According to r²SCAN+rVV10 with HSE06 band edges, P6/mmm LaCu2(10-10) on R-3c AlF3(10-14) (remark: this method failed a lab check: a barrier's change between two metals on one substrate) has an electron barrier of 3.24 eV and a hole barrier of 7.50 eV.